Calculations on Pt2BiSb in Pmma, no. 51 with r²SCAN+rVV10 yield a ρ of 13.81 g/cm³, an energy above the lowest-energy combination of other phases of 7 meV per atom, an atomisation energy per atom of 4.74 eV/atom and a total density of states (TDOS) at E_F of 0.45 per eV per atom.

Calculations on Zn5Te4Se in C2 with DFT-r2SCAN yield a ρ of 5.57 g/cm³, an energy above the lowest-energy combination of other phases of 11 meV per atom and an atomisation energy per atom of 2.51 eV/atom.

With DFT-r2SCAN, we obtain for AgHgVO4 in Fdd2, no. 43 an incompressibility of 63 GPa.

Calculations on alpha-PbO2-type SnO2 in Pbcn, no. 60 (spin polarization neglected) with r²SCAN+rVV10 yield a ρ of 7.07 g/cm³ and an atomisation energy per atom of 4.95 eV/atom. Experiment gives SnO2 (cassiterite, P42/mnm) a density of 6.9 g/cm³ (specific gravity). Experiment gives SnO2 (tetragonal, P42/mnm) a cohesive energy of 4.7372 eV per atom (0 K).